DFT results

When H at a subsurface interstitial site of the N-terminated ε-phase TaN(10-11) surface (1.2 H atoms/nm², most stable site 2.15 to 4.3 Å deep) is calculated with r2SCAN+rVV10 on rescaled rev-vdW-DF2 geometries (remark: the same calculation in rev-vdW-DF2 missed its lab check on pure metals), the dissociative absorption energy of gaseous H$_{2}$ per H atom (negative for exothermic uptake) is 0.52 eV and the ΔE vs. H(ads) is 1.54 eV.